formula  space group  case  functional  net moment [μB/atom]
CsCrTeO6  P312  at 5 GPa  mTASK  0.11